the reaction SiFN(CH3)2* → SiN(CH3)2* + F* on Ni-terminated δ-Ni2Si(100) (axes b < a < c) was studied in harmonic transition-state theory on rev-vdW-DF2 (remark: this method missed its lab check on barriers), where its decadic logarithm of the forward rate coefficient in s⁻¹ at 200 °C equals -0.4, its decadic logarithm of the forward rate coefficient in s⁻¹ at 300 °C equals 1.9, its decadic logarithm of the forward rate coefficient in s⁻¹ at 400 °C equals 3.6 and its log10 of the reverse reaction rate per site in s⁻¹ at unit coverages and 300 °C equals 8.2.
CH3N(C)CH2 adsorbed on W(110) was studied in rev-vdW-DF2 (remark: this method missed its lab check), where its formation energy E_f with respect to gaseous CH4, NH3 and H2 equals 2.02 eV.
Within DFT-LDA, wurtzite GaN containing 16.7 at.% indium relative to total cations ((0001) film at 0% biaxial strain, one quasi-random Ga40In8N48 cell) (remark: not checked against measurements) is found to have a squared thickness-mode coupling factor k_t² of 2.1 %.
An O atom (bonded to 1 In and 3 Zn; 3.57 Å from the defect) at interstitial H (charge -1; as a hydroxyl; nearest metals Ga at 2.4 Å, Ga at 2.4 Å, Zn at 2.6 Å, Zn at 3.1 Å and Zn at 3.1 Å) in amorphous form of InGaZnO4 was studied in LAK on r2SCAN geometries (remark: such values missed their lab check; a learned potential made the glass; metals trap two of the electrons, and in HSE06 such forms are almost never as stable as charge +1; includes a lasting rearrangement of the glass), where its nuclear quadrupole coupling constant C_Q of ¹⁷O equals 3.09 MHz.
Within rev-vdW-DF2, Br loss from adsorbed MoBr4 to give MoBr3* and Br* on β-Mo2N(001) with Mo/N termination (remark: it probably has a faster way to split; a reactant or product has no intact minimum) is found to have a molybdenum-bromine distance in the activated complex (bond being broken) of 2.85 Å, an imaginary frequency of the transition state (magnitude, rigid slab) of 29 cm⁻¹, a q_Bader(ads) at the TS of -1.12 e and a ZPE(TS) − ZPE(reactant state) of -0.02 eV.
P21/c-phase HfO2 with 6.25% of the cation sites taken by Al and 3.12% of the anion sites taken by F (stress-free, one quasi-random Hf30Al2O62F2 cell) was studied in r2SCAN+rVV10 (remark: not checked against measurements), where its BH equals 207 GPa and its isotropic aggregate shear modulus, (GV + GR)/2 equals 95 GPa.
dissociative electron attachment to gas-phase NiCl2(THF) yielding Cl and NiCl(THF)⁻ as a loosely bound ion–neutral complex (thf: tetrahydrofuran) was studied in B2GP-PLYP-D3(BJ)//ωB97X-D3(BJ) (remark: not checked against measurements; a ground state's spin is unsure), where its thermodynamic threshold energy at 0 K equals 3.45 eV.
Within transition-state theory on HSE06-D3(BJ)//r2SCAN+rVV10, the reaction RuO4 → RuO3* + O* (opening one of the surface's Si-O bonds) on dried a-SiO2 with strained, exposed Si sites and 1.4 free OH/nm² (1.45 nm² cell, gas at 10 Pa) (remark: r2SCAN+rVV10 missed its lab check on sticking probabilities; a higher saddle may lie on the way; an unconfirmed saddle; one patch of a glass that a learned potential made; the slab has a lower form; with estimated vibrations) is found to have a log k (base 10, k in s⁻¹) for the surface reaction from the adsorbed state at 250 °C of 7.7.